Q: What does r2SCAN+rVV10 give for a film of Bi(01-12) on BaSe(100)?
A: The closest atomic contact across the interface is 3.81 angstrom and the dipole potential step across the interface is 0.568 eV.

Task: estimate the r2SCAN+rVV10 result for Fm-3m PrH2(110) on P63mc AlN(11-20), fit 2.
Answer: closest atomic contact across the interface 1.75 angstrom and dipole potential step across the interface -1.92 eV

Q: What does r2SCAN+rVV10 give for a film of NbAs<sub>2</sub>(20-1) on LiH(100)?
A: The closest atomic contact across the interface is 1.84 angstrom and the dipole potential step across the interface is 0.861 eV.

Task: estimate the r2SCAN+rVV10 result for a film of Au(111) on cubic CdSe(111)A, fit 4.
Answer: closest atomic contact across the interface 2.49 angstrom and dipole potential step across the interface -0.0172 eV

Q: What does r2SCAN+rVV10 give for a film of tetragonal MoO<sub>2</sub>(101) on SnO<sub>2</sub>(101)?
A: The closest atomic contact across the interface is 2.04 angstrom and the dipole potential step across the interface is -2.10 eV.

Q: What does r2SCAN+rVV10 give for a film of Mo<sub>3</sub>B<sub>2</sub>(201) on BAs(110)?
A: The closest atomic contact across the interface is 1.82 angstrom and the dipole potential step across the interface is 0.147 eV.

Task: estimate the r2SCAN+rVV10 result for Fm-3m Pd(100) on Fm-3m MgO(100).
Answer: closest atomic contact across the interface 2.29 angstrom and dipole potential step across the interface 1.62 eV

Task: estimate the r2SCAN+rVV10 result for a film of TiN(100) on Rb<sub>2</sub>Te(111), fit 2.
Answer: closest atomic contact across the interface 3.01 angstrom and dipole potential step across the interface 1.50 eV

Task: estimate the r2SCAN+rVV10 result for a film of Sb(0001) on tetragonal GeO<sub>2</sub>(100).
Answer: closest atomic contact across the interface 2.98 angstrom and dipole potential step across the interface -1.48 eV

Task: estimate the r2SCAN+rVV10 result for a film of Cr<sub>3</sub>C<sub>2</sub>(100) on rhombohedral CuAlO<sub>2</sub>(01-12).
Answer: closest atomic contact across the interface 1.98 angstrom and dipole potential step across the interface 0.141 eV

Q: What does r2SCAN+rVV10 give for a film of Sn(110) on hexagonal GaN(10-10)?
A: The closest atomic contact across the interface is 2.23 angstrom and the dipole potential step across the interface is 0.101 eV.

Task: estimate the r2SCAN+rVV10 result for a film of Ta<sub>2</sub>Se<sub>3</sub>(10-1) on BaO(100).
Answer: closest atomic contact across the interface 3.28 angstrom and dipole potential step across the interface 1.26 eV

Q: What does r2SCAN+rVV10 give for a film of NdSb(100) on CdO(100), fit 2?
A: The closest atomic contact across the interface is 2.37 angstrom and the dipole potential step across the interface is 0.294 eV.

Q: What does r2SCAN+rVV10 give for a film of TiO(001) on Ba<sub>2</sub>PCl(0001)?
A: The closest atomic contact across the interface is 2.51 angstrom and the dipole potential step across the interface is -0.0861 eV.

Q: What does r2SCAN+rVV10 give for a film of hexagonal Cd(101̄0) on hexagonal BaNiO₃(101̄0)?
A: The closest atomic contact across the interface is 2.30 angstrom and the dipole potential step across the interface is 1.51 eV.

Q: What does r2SCAN+rVV10 give for Fm-3m SrF2(111) on P41212 SiO2(001)?
A: The closest atomic contact across the interface is 1.62 angstrom.

Task: estimate the r2SCAN+rVV10 result for a film of Hf<sub>3</sub>AlN(010) on CaO(100).
Answer: closest atomic contact across the interface 2.21 angstrom and dipole potential step across the interface 3.82 eV

Q: What does r2SCAN+rVV10 give for Fm-3m Pt(100) on Pnma BaCeO3(010)?
A: The closest atomic contact across the interface is 2.04 angstrom and the dipole potential step across the interface is 2.94 eV.

Task: estimate the r2SCAN+rVV10 result for a film of ScGe(001) on hexagonal GaN(10-10).
Answer: closest atomic contact across the interface 2.08 angstrom and dipole potential step across the interface -0.190 eV

Q: What does r2SCAN+rVV10 give for a film of Ta<sub>2</sub>Ni(101) on AlN(10-10)?
A: The closest atomic contact across the interface is 2.00 angstrom and the dipole potential step across the interface is 0.862 eV.

Q: What does r2SCAN+rVV10 give for a film of Ru(0001) on BaMoO<sub>4</sub>(101)?
A: The closest atomic contact across the interface is 2.21 angstrom and the dipole potential step across the interface is 3.01 eV.

Task: estimate the r2SCAN+rVV10 result for a film of YSb(100) on SrS(100).
Answer: closest atomic contact across the interface 2.95 angstrom and dipole potential step across the interface 1.79 eV

Q: What does r2SCAN+rVV10 give for a film of SrSn(010) on AlN(10-10)?
A: The closest atomic contact across the interface is 2.43 angstrom and the dipole potential step across the interface is -1.52 eV.

Q: What does r2SCAN+rVV10 give for P63/mmc Hf3Al3C5(0001) on F-43m ZnTe(110)?
A: The closest atomic contact across the interface is 2.42 angstrom and the dipole potential step across the interface is -1.35 eV.